formula  case  method  remark  result
dissociation of adsorbed COOH into adsorbed CO and OH on the Si-terminated (112) surface of tetragonal MoSi2  -  optB88-vdW//rev-vdW-DF2  not checked against measurements  reaction energy (each species adsorbed separately) -0.89 eV
reaction Ti(N(CH3)2)3(Cp)* + H* → Ti(N(CH3)2)2(Cp)* + HN(CH3)2* on Si-terminated C49-TiSi2(021) (axes a < c < b)  -  rev-vdW-DF2  this method puts whole depositions too far uphill  reaction energy (each species adsorbed separately) -1.05 eV
the reaction CH3CH2C(O)CHCCHC* → CH3CHC(O)CHCCHC* + H* on Ru(0001)  -  r2SCAN+rVV10//rev-vdW-DF2  not checked against measurements  reaction energy (each species adsorbed separately) -0.32 eV
hydroxylated m-ZrO2(-111) with 4.5 bridging OH/nm²  reaction O-H* + Zr(NMe2)4 → O-Zr(NMe2)3* + HNMe2 (Zr(NMe2)4 = tetrakis(dimethylamido)zirconium) at a full inhibitor layer of (dimethylamino)trimethylsilane (bound by SiMe3(NMe2) + H* → SiC3H9* + C2H7N; 3.0 per nm²), simulation cell cross-section 1.33 nm²  r2SCAN+rVV10  not checked against measurements  reaction energy (from the separated reactants to the adsorbed products) 2.63 eV; reaction energy (from the separated reactants to the separated products) 1.38 eV
the reaction CH3NH* → CH3* + NH* on Al/Sc-terminated Al3Sc(111)  -  rev-vdW-DF2  not checked against measurements  reaction energy (each species adsorbed separately) -0.90 eV
reaction of adsorbed cyclo[CH(O)CHCH2CH2CHCH] with adsorbed O to adsorbed cyclo[CH(O)CHCH2CHCHCH] and OH on Rh(211)  -  optB88-vdW//rev-vdW-DF2  not checked against measurements  reaction energy (each species adsorbed separately) -0.63 eV
amorphous WO3 with 4.1 OH/nm² (model of the native oxide on W)  reaction RuO4 → RuO4 (which only trades O with the surface, and is left with no bond to it), simulation cell cross-section 1.46 nm²  ωB97M-V//r2SCAN+rVV10  not checked against measurements; a product has no bond to the surface, and might desorb; one patch of a glass that a learned potential made  reaction energy (from the separated reactants to the adsorbed products) -0.58 eV
amorphous SiCN:H dielectric whose H atomic fraction is 39% (represented by Si36N22C28H54)  reaction Si-CH3 + HBr → Si-Br + CH4 of one molecule with one Si-CH3 bond, a single 1.87 Å bond, picked for its low TS energy, between the attacked Si (bound to 1 N, 3 C) and the leaving C (bound to 3 H, 1 Si, angles to the bond 111°, 111°, 112°)  r2SCAN+rVV10  this method missed its lab check on reaction energies; the glass is a bond-switching model  reaction energy (from the free gas and the empty glass, with the by-product removed to the gas, negative if favourable) -1.34 eV
reaction HI* → H* + I* on Si-terminated TiSi(210) (axes b < c < a)  -  rev-vdW-DF2  not checked against measurements  reaction energy (each species adsorbed separately) -1.16 eV
Al(C2H5)2Cl(ads) → Al(C2H5)2(ads) + Cl(ads) on RhAl(110) with mixed Al/Rh termination  -  rev-vdW-DF2  this method puts whole depositions too far uphill  reaction energy (each species adsorbed separately) 0.07 eV
methylated a-SiO2 (SiOCH model) with 2.8 Si-CH3 and 1.4 OH per nm²  reaction O-H* + CoCp2 → O-Co(C5H5)* + CpH (CoCp2 = bis(cyclopentadienyl)cobalt) at a full inhibitor layer of acetic acid (bound by AcOH + OH* → C2H3O2* + H2O; 0.7 per nm²), simulation cell cross-section 1.45 nm²  r2SCAN+rVV10  not checked against measurements; one patch of a glass that a learned potential made; the slab may have a lower form  reaction energy (from the separated reactants to the adsorbed products) 0.26 eV; reaction energy (from the separated reactants to the separated products) 1.50 eV
the reaction MoON* → MoN* + O* on Mo/N-terminated β-Mo2N(001)  -  optB88-vdW//rev-vdW-DF2  this method puts whole depositions too far uphill  reaction energy (each species adsorbed separately) 0.82 eV
Al(CH3)ClF* → Al(CH3)Cl* + F* on the Al-terminated RuAl(100) surface  -  rev-vdW-DF2  this method puts whole depositions too far uphill  reaction energy (each species adsorbed separately) 0.76 eV
amorphous MoO3 surface bearing 4.1 OH groups per square nanometer, a model of the native oxide on Mo metal  reaction O-H* + HfCp(NMe2)3 → O-Hf(C5H5)(NMe2)2* + HNMe2 (HfCp(NMe2)3 = (cyclopentadienyl)tris(dimethylamido)hafnium), simulation cell cross-section 1.46 nm²  r2SCAN+rVV10  not checked against measurements; one patch of a glass that a learned potential made  reaction energy (from the separated reactants to the adsorbed products) -2.49 eV; reaction energy (from the separated reactants to the separated products) -1.73 eV; desorption energy of the gaseous product 0.77 eV
Si3H8* → SiH3SiH2SiH2* + H* on the Si-terminated NbSi2(10-12) surface  -  optB88-vdW//rev-vdW-DF2  not checked against measurements  reaction energy (each species adsorbed separately) -0.91 eV
dissociation of adsorbed SiH3N(CH3)2 into adsorbed N(CH3)2 and SiH3 on the Si-terminated NiSi2(111) surface  -  optB88-vdW//rev-vdW-DF2  not checked against measurements  reaction energy (each species adsorbed separately) -0.50 eV
otherwise clean Si(001)-2×1  reaction CH3* + H* → CH4(g) (recombinative desorption) at facing atoms of two dimer rows (Si-CH3 and Si-H), 2.36 nm² cell  RPBE//r2SCAN+rVV10  not checked against measurements; a bare dimer is flat rather than buckled in some state; a state with two lone dangling bonds may have a lower, spin-polarized form  reaction energy (to the separated products) 0.91 eV; reaction energy (to the adsorbed products, before desorption) 1.31 eV; desorption energy of the gaseous product -0.40 eV
reaction of adsorbed cyclo[CH(O)CHCH2CHCHCH] with adsorbed O to adsorbed cyclo[CCH(O)CHCH2CHCH] and OH on Ir(211)  -  rev-vdW-DF2  not checked against measurements  reaction energy (each species adsorbed separately) 0.37 eV
bare W(110)  reaction MoF6 → MoF5* + F* at a full inhibitor layer of trimethoxy(propyl)silane (bound by Si(nPr)(OMe)3 → SiC5H13O2* + CH2O* + ½ H2; 2.0 per nm²), less one molecule per cell,, 1.48 nm² cell  optB88-vdW//r2SCAN+rVV10  not checked against measurements; other bonds change too; the reference layer relaxed to a lower form  reaction energy (from the separated reactants to the adsorbed products) -4.46 eV
clean Mo(110)  reaction [C2H5O]* + Hf(NMe2)4 → NMe2* + [C2H5O]Hf(NMe2)3 (Hf(NMe2)4 = tetrakis(dimethylamido)hafnium) at a full inhibitor layer of ethanol (bound by EtOH → C2H5O* + ½ H2; 5.9 per nm²), simulation cell cross-section 1.54 nm²  r2SCAN+rVV10  not checked against measurements; the separated products may be too high  reaction energy (from the separated reactants to the separated products) 0.55 eV
amorphous Si2N2O with 1.7 NH2, 3.4 OH and 3.4 NH per nm²  reaction N-H* + PCl3 → N-PCl2* + HCl, 1.18 nm² cell  optB88-vdW//r2SCAN+rVV10  not checked against measurements; its edge-sharing tetrahedra may be unusually reactive; one patch of a glass that a learned potential made; the slab has a lower form  reaction energy (from the separated reactants to the separated products) -0.23 eV
dissociation of Al(CH3CH(CH2)CH3)Br2* into Al(CH3CH(CH2)CH3)Br* and Br* on Al-terminated γ-TiAl(110)  -  RPBE//rev-vdW-DF2  this method puts whole depositions too far uphill  reaction energy (each species adsorbed separately) 0.01 eV
elementary step cyclo[C(CH3)(SiH2)CHCHCHCH]* → cyclo[C(CH3)(SiH)CHCHCHCH]* + H* over Si-terminated PtSi(011) (lattice parameters b < a < c)  -  r2SCAN+rVV10//rev-vdW-DF2  not checked against measurements  reaction energy (each species adsorbed separately) -0.28 eV
reaction AlH2(acac)* → AlH(acac)* + H* on Cu(111)  acac: acetylacetonate  r2SCAN+rVV10//rev-vdW-DF2  this method puts whole depositions too far uphill  reaction energy (each species adsorbed separately) -0.28 eV